Simulation summary

Task: estimate the MACE-MPA-0 (machine-learned potential) result for the (10-10) surface of CrRh2 [P63/mmc] (9.2 Å film).
Answer: surface energy 2.30 J/m²

Task: estimate the PBEsol result for bismuth on the hafnium site (BiHf) in CsRbAg2HfSe4 [P2, no. 3] (1/4 substitution) (remark: doubtful: the moment doesn't fit the electron count, so bands are partly filled on this k-mesh).
Answer: net spin moment of the cell 0.732 μB and largest spin moment on one atom 0.107 μB

Task: estimate the LDA result for a (100) film of YNi2Zn4 (about 10 Å thick (on the ordered crystal's own axes), with Mg for the outermost Zn).
Answer: density of states within about 0.2 eV of the Fermi level 0.695 states/eV per atom

Task: estimate the r2SCAN result for silver on the palladium site (AgPd) in TiPt9Pd2 [P4/mmm, no. 123] (1/4 substitution).
Answer: lattice constant a 3.930 Å, lattice constant c 11.81 Å, mean distance from the doped site to its 12 nearest neighbours 2.806 Å and change in volume per atom 0.508 %

Task: estimate the PBEsol+DMFT result for aluminum on the iron site (AlFe) (next to 8 Fe) in Fe3Ir [Fm-3m, no. 225] (1/24 substitution).
Answer: largest lasting moment of a d shell in the paramagnet 2.429 μB and largest instantaneous moment of a d shell 2.699 μB

Task: estimate the HSE06 result for the (100) surface plane of SrNi2Sb2 [P4/nmm, no. 129] (6.7 Å slab).
Answer: work function 3.85 eV

Q: What does HISS+SOC give for a slab model of the (001) surface of BiAlO3 (ca. 10 Å thick, in the ordered crystal's own setting, outermost Bi sites occupied by Y)?
A: The theoretical band gap is 4.31 eV.

Task: estimate the PBEsol result for iridium on the magnesium site (IrMg) in MgC2 (magnesium acetylide) [P4_2/mnm, no. 136] (1/16 substitution) (remark: doubtful: the result may have an error that comes from the set-up or the analysis).
Answer: largest spin moment on one atom 0.537 μB